formula, symmetry, case, theory, E_form [eV]
Ca2Pt3PdAl4, P-4m2, "neutral point defect V_{Pd}, 40-atom cell, from the pure elements", GGA-PBEsol, 1.20